First-principles data

polar orthorhombic (Pca21) HfO2 with Pr on 12.5% of the cation sites and compensating vacancies on 3.12% of the O sites, stress-free, one quasi-random Hf28Pr4O62 cell, single domain, axis 1 the long one and 3 along the polarization as counted from fluorite / r2SCAN (remark: not checked against measurements; the polar phase is strongly distorted) / piezoelectric constant e<sub>33</sub> -0.56 C m⁻² / piezoelectric constant e<sub>31</sub> -0.63 C m⁻² / piezoelectric constant e<sub>32</sub> -0.70 C m⁻² / piezoelectric constant e<sub>15</sub> 0.08 C m⁻² / piezoelectric constant e<sub>24</sub> 0.64 C m⁻²
polar orthorhombic (Pca21) ZrO2 with Sc on 6.25% of the cation sites and compensating vacancies on 1.56% of the O sites, (111) film at 0% biaxial strain, one quasi-random Zr30Sc2O63 cell, single domain, axis 1 the long one and 3 along the polarization as counted from fluorite / r2SCAN+rVV10 (remark: not checked against measurements) / piezoelectric constant e<sub>33</sub> -1.35 C m⁻² / piezoelectric constant e<sub>31</sub> -1.34 C m⁻² / piezoelectric constant e<sub>32</sub> -1.72 C m⁻² / piezoelectric constant e<sub>15</sub> -0.20 C m⁻² / piezoelectric constant e<sub>24</sub> 0.72 C m⁻²
polar orthorhombic (Pca21) ZrO2 with Ca on 3.12% of the cation sites, compensating vacancies on 1.56% of the O sites and uncompensated vacancies on 1.56% of the O sites, stress-free, one quasi-random Zr31CaO62 cell, single domain, axis 1 the long one and 3 along the polarization as counted from fluorite / r2SCAN+rVV10 (remark: not checked against measurements) / piezoelectric constant e<sub>33</sub> -1.63 C m⁻² / piezoelectric constant e<sub>31</sub> -1.12 C m⁻² / piezoelectric constant e<sub>32</sub> -1.74 C m⁻² / piezoelectric constant e<sub>15</sub> -0.14 C m⁻² / piezoelectric constant e<sub>24</sub> 0.73 C m⁻²
polar orthorhombic (Pca21) Hf0.5Zr0.5O2 with Sc on 6.25% of the cation sites and compensating vacancies on 1.56% of the O sites, (001) film at +3% biaxial strain, one quasi-random Hf15Zr15Sc2O63 cell, single domain, axis 1 the long one and 3 along the polarization as counted from fluorite / PBEsol (remark: not checked against measurements) / piezoelectric constant e<sub>33</sub> -2.27 C m⁻² / piezoelectric constant e<sub>31</sub> -3.55 C m⁻² / piezoelectric constant e<sub>32</sub> -2.13 C m⁻² / piezoelectric constant e<sub>15</sub> -0.72 C m⁻² / piezoelectric constant e<sub>24</sub> 0.36 C m⁻²